Computed values

[LDA on rescaled PBEsol geometries] RuAl in Pm-3m, step along [011] on the Al-ended (100) surface, unreconstructed, one layer high, from the vicinal (5 -1 1) surface with terraces 10.5 Å wide, third lowest-energy edge termination in PBEsol at midway chemical potentials, whose least coordinated atom is Al with 7 neighbours, with 1 fewer Al atom per period than the crystal and its terraces would have (remark: the same calculation in r2SCAN+rVV10 missed its lab check): formation energy per step period at the center of the chemical potential range bounded by the pure elements = 2417 meV, step line energy at the midpoint of the chemical potential range bounded by the pure elements = 577.1 meV/Å, step formation energy per period in the Ru-rich limit (μ_Ru of pure Ru) = 1789 meV, step formation energy per period in the Al-rich limit (μ_Al of pure Al) = 3045 meV
[r²SCAN] t-ZrO2:Lu (P42/nmc) with 18.8% Lu on the cation sublattice and 4.69% charge-compensating V_O on the O sublattice, relaxed lattice parameters and positions (zero stress), one Zr26Lu6O61 SQS, no configurational averaging (remark: not checked against measurements; the tetragonal cell is distorted, and is tetragonal only on average; nearer to cubic than to tetragonal): one third of the trace of the optical dielectric tensor = 4.84
[ωB97M-V//ωB97X-D3(BJ)] gas-phase ion-pair formation e⁻ + nPrNH2 → NH2CH2CH2⁺ (rearranged) + CH3⁻ + e⁻, parent molecule: propylamine (remark: not checked against measurements): thermochemical onset at 0 K = 8.92 eV
[DFT-LDA] BaTiO3 with the perovskite structure, (111) layer, 0% equibiaxial strain, R3m monodomain, pc axes a ≤ b ≤ c, constant-strain conditions at 0 K (remark: the same calculation in r2SCAN+rVV10 missed its lab check; functionals give different space groups; the cell is polar, so this may be a frozen ferroelectric's response): lowest eigenvalue of ε(0) = 53.9, second-largest eigenvalue of the total (electronic + ionic) dielectric tensor = 102, static dielectric constant κ along the highest-permittivity principal axis = 117
[dielectric-dependent range-separated hybrid r2SCAN] Mg on Mo's site in free-standing monolayer 2H-MoTe2 (remark: the defect holds the carrier little better than the perfect sheet does; such values missed their lab check): ε(-/2-) − Ev = 1.72 eV, Ec − ε(-/2-) = 0.18 eV, charge-state transition energy E(-1/-2) on the absolute vacuum scale = -3.67 eV
[rev-vdW-DF2] Al/Rh-terminated RhAl(110) with one Rh atom 2.3 Å below the surface replaced by C, structural relaxation displaces carbon from the site (remark: metastable, as the impurity lies over 1 eV lower away from the site): vertical position of C above the clean surface's outermost atoms = -2.94 Å, C off-centering distance = 1.01 Å, d_min(C–Al) = 2.06 Å, d_min(C–Rh) = 2.14 Å, Bader net atomic charge Q(C) = -2.03 e, maximum atomic displacement d_max in the host = 0.18 Å
[ωB97M-V/SMD//B3LYP-D4] Si–N bond cleavage by aqueous NH2O⁻ in the silicon nitride cluster model Si(NHSiH3)3-NH2, 3 extra explicit H2O, [etchant] = 1 M, associative pathway (remark: this method missed its lab check): Gibbs energy change ΔG for forming the prereaction complex from the separated reactants at 25 °C = 19.1 kJ mol⁻¹, ΔG of TS1 for Si-O bond formation at 25 °C with respect to the separate reactants = 55.2 kJ mol⁻¹, free energy of intermediate 1 (adduct) at 25 °C with respect to the separated reactants = 40.4 kJ mol⁻¹, Gibbs free energy of the second transition state (H transfer) relative to the separated reactants at 25 °C = 46.7 kJ mol⁻¹, ΔG(separated reactants → adduct Int2) at 25 °C = 38.1 kJ mol⁻¹, ΔG(isolated reactants → TS3) at 25 °C with the Si-O bond forming in TS3 = 65.0 kJ mol⁻¹
[ωB97M-V/SMD//B3LYP-D4] the aqueous cleavage of the In-O bond of In(OH)2(H2O)-OSn(OH)3 (a cluster model of an oxide of In, Ga, Zn or Sn, such as IGZO or ITO) by OH⁻, 3 further explicit waters, etchant at 1 mol/L, hydrolysis (remark: this method missed its lab check; the change with temperature is unreliable; the metal has fewer neighbors than in many solids, so may react far more easily than its film; the metal may hold too few waters; ωB97M-V's barriers on metals are below measured ones; forms with a further bridge, which can be much lower, were left out): Δ‡G at 80 °C (greatest increase from the reactants or any preceding local minimum) = 40.8 kJ mol⁻¹, per-bond log10 TST rate (rate in s⁻¹) for 1 M etchant at T = 80 °C = 6.8
[r2SCAN+rVV10] lone Cl atom on a substrate-free pristine SiO2 bilayer with a hexagonal lattice (remark: r2SCAN+rVV10 missed the one such barrier measured; the atom probably desorbs more easily than it passes): barrier to cross the sheet from the site where it first adsorbs = 0.61 eV, barrier to pass through the sheet from its deepest site = 0.79 eV
[r2SCAN+rVV10] Si(100)-(2×1), with one Cl on each dimer atom, etch step (*Ge)2(*SiCl)SiCl + HCl(g) → (*Ge)(*SiCl)SiCl2 + *GeH (HCl breaking the Si-Ge back bond; Ge in place of two of the site's Si neighbours), 1.18 nm² cell (remark: its k-points omit Γ, so the gap may be too wide): HOMO level of the slab before the etch step (E_vac = 0) = -6.16 eV, vacuum-referenced lowest unoccupied eigenvalue of the slab prior to the step = -4.65 eV
[DFT-LDA] a parallel bilayer of MoSe2 midway between AbA BcB and AbA CaC stacking, under a vertical pressure of 8 GPa, sites lettered from the bottom, anions in capitals (remark: not checked against measurements): ΔE (ΔH under pressure) vs. AbA BcB stacking = 74.95 meV per unit cell, interlayer distance between facing atomic planes = 2.684 Å
[HSE06 on r2SCAN geometries] Ga2O3 in the amorphous phase, O atom (bonded to 2 Ga at 1.77 to 1.80 Å), quenched sample no. 1, free of defects (remark: such values missed their lab check; a learned potential made the glass): NQCC C_Q for ¹⁷O = -7.59 MHz
[r2SCAN molecular dynamics] monolayer of MoS2, then modified (added O: 0.7 per nm²), recoil ejection of SO from the surface, surface-normal impulse toward the vacuum on all of SO, linked to the slab by 3 S–Mo bonds, its S located 1.47 Å below the uppermost atom, 1.40 nm² cell at 0 K (remark: not checked against measurements): est. post-escape outward K.E. of SO (recoil energy 4.398 eV) = 0.11 eV, est. post-escape outward K.E. of SO (recoil energy 4.549 eV) = 0.50 eV, est. post-escape outward K.E. of SO (recoil energy 4.706 eV) = 0.73 eV, est. post-escape outward K.E. of SO (recoil energy 5.386 eV) = 1.53 eV
[DFT-LDA] Ce-doped HfO2 in the polar Pca2₁ phase, 12.5% of cation sites, with the dopants aggregated on neighbouring sites, Hf28Ce4O64 cell relaxed to zero stress, spatially uniform P reversal passing through the tetragonal configuration (remark: not checked against measurements): ferroelectric switching energy barrier = 46.9 meV per formula unit, ΔE(reversed − initial), same dopant site occupancy = 0.0 meV per formula unit, spontaneous polarisation along c, taken as half the switched charge = 50.2 μC/cm²
[RPBE on r2SCAN geometries] MoSi2 in I4/mmm, No. 139, Ta incorporated on the Mo sublattice, chemical potentials bounded by the elemental phases or spontaneous vacancy formation, competing compounds not considered (remark: not checked against measurements; may not be converged with the cell's size): E_sol(Ta), Mo-rich, μ_Ta = E_bulk(Ta) = 0.38 eV, E_sol(Ta), Si-rich, μ_Ta = E_bulk(Ta) = -1.00 eV
[B3LYP-D4/C-PCM] fourth intermediate in the aqueous cleavage of the Si-O bond of SiF3-OSiH3 (a cluster model of SiO2) by NH2O⁻, 3 further explicit waters, etchant at 1 mol/L, associative path; at this point: adduct: interatomic distance r(Si-O) for the bond to the departing group = 1.750 Å
[ωB97M-V/SMD//B3LYP-D4] aqueous-phase reaction SiH2(OH)-Si(SiH3)2GeH3 + OH⁻ (Si–Si cleavage, SiGe cluster model), 3 extra explicit H2O, [etchant] = 1 M, associative pathway (remark: this method missed its lab check): Gibbs energy change ΔG for forming the prereaction complex from the separated reactants at 25 °C = -13.3 kJ mol⁻¹, ΔG of TS1 for Si-O bond formation at 25 °C with respect to the separate reactants = 42.1 kJ mol⁻¹, free energy of intermediate 1 (adduct) at 25 °C with respect to the separated reactants = -0.2 kJ mol⁻¹, ΔG‡ of TS2 (Si–Si scission, 25 °C) measured from the separated reactants = 0.8 kJ mol⁻¹, G_rel of intermediate 2 after bond scission and attachment of a new group to the center (25 °C, reference: separated reactants) = -45.5 kJ mol⁻¹, Gibbs free energy of TS3 (H transfer) relative to the separated reactants at 25 °C = -20.5 kJ mol⁻¹
[rev-vdW-DF2] EtNH2 adsorbed on bare cubic TaN(100), distorted, molecularly adsorbed at 0.65 per nm² (remark: the thin slab distorts; the surface is metastable, as it has a lower form): shortest bond from adsorbate N to surface Ta = 2.29 Å
[HSE] GaP, vacancy on the P sublattice next to interstitial H, lowest formation energy configuration for each q (remark: not checked against measurements): defect relaxation volume in charge state +2 at EF = E_VBM = 10.9 Å^3, relaxation volume of the defect with charge +2, electron chemical potential at the CBM = 4.6 Å^3, slope of defect formation energy vs. (001) biaxial tensile strain, charge state +2, Fermi level at VBM = -68 meV/%, minimum ∂E_form/∂ε over orientations, uniaxial tension along [110] with lateral relaxation, charge state +2, Fermi level at Ev = -39 meV/%, formation energy change per unit tensile strain under [110] uniaxial stress, highest value over orientations, q = +2, EF at the valence band maximum = -27 meV/%
[r²SCAN] Ta-doped Σ19 (116)[1-10] symmetric tilt grain boundary of bcc Mo, substitutional at Mo site, 3.27 solute atoms/nm²: nearest-neighbor Ta-Mo distance (shortest) = 2.63 Å, Bader charge qB of the Ta impurity = 0.77 e, increase in normal expansion over the pure, solute-free grain boundary = -0.02 Å
[CCSD(T)//PBE0-D3(BJ)] the gas-phase reaction WO2Br2 + SiH4 → WO2HBr + SiH3Br (remark: not checked against measurements): 298 K reaction enthalpy = 52.5 kJ mol⁻¹
[ωB97M(2)//PBE0-D3(BJ)] gaseous Fe(dmp)2, dmp: 3-dimethylaminopropyl (remark: a ground state's spin is unsure): ET − EQ = -20.5 kJ mol⁻¹
[r2SCAN+rVV10//rev-vdW-DF2] the reaction CH2CO* → CH2C* + O* on Cu(111) (remark: the same calculation in rev-vdW-DF2 missed its lab check): energy barrier for the surface reaction from the adsorbed initial state = 1.13 eV, transition-state energy relative to the gas-phase reactant = 0.58 eV
[transition-state theory on ωB97M-V//r2SCAN+rVV10] hydroxylated monoclinic ZrO2(-111), with 4.5 bridging OH per nm², aniline adsorbed, 1.33 nm² cell (remark: not checked against measurements; includes a rearrangement of the surface): Arrhenius activation energy of molecular desorption at 250 °C = 1.57 eV, log10 of the molecular desorption rate constant in s⁻¹ at 150 °C = -1.1, log10 of the molecular desorption rate constant in s⁻¹ at 250 °C = 2.6, log10 of the molecular desorption rate constant in s⁻¹ at 350 °C = 5.0, log10 of the molecular desorption rate constant in s⁻¹ at 450 °C = 6.7